{"compound": "Ba3Al3SiGe2", "space_group": "R32, #155", "method": "DFT (PBE)", "volume [Å³ per atom]": 28.5}
{"compound": "TiWRh2", "space_group": "P4/mmm, #123", "system": "Mo replacing W, 25% Mo doping", "method": "DFT (PBE)", "density of states within about 0.4 eV of the Fermi level [states/eV per atom]": 0.882}
{"compound": "In3GaSbP3", "space_group": "R3m, #160", "system": "Cd replacing Ga, 1 out of 4", "method": "DFT (PBEsol)", "theoretical gap between filled and empty levels [eV]": 0.000}
{"compound": "Sb4AsPS4", "space_group": "Cm", "method": "DFT (PBEsol)", "mean distance from As to its 3 nearest neighbours [Å]": 2.576, "mean distance from P to its 3 nearest neighbours [Å]": 2.527}
{"compound": "Mg5ZnO6", "space_group": "C2/m, #12", "method": "rigid-ion Morse (force field)", "volume [Å³ per atom]": 9.4}
{"compound": "BTaO4 (1 1 0) surface", "space_group": "I41/amd, #141", "system": "d_slab = 4.4 Å", "method": "DFT (PBE)", "electron affinity [eV]": 5.00}
{"compound": "chalcopyrite copper indium selenide", "system": "neutral Se on the In site, 32-atom simulation cell", "method": "DFT (PBE)", "remark": "doubtful: the moment doesn't fit the electron count, so bands are partly filled on this k-mesh", "theoretical gap between filled and empty levels [eV]": 0.000}
{"compound": "indium metal", "space_group": "P63/mmc, #194", "method": "WC", "remark": "doubtful", "density of states within about 0.2 eV of the Fermi level [states/eV per atom]": 0.456, "mean Fermi velocity [10⁵ m/s]": 10.33}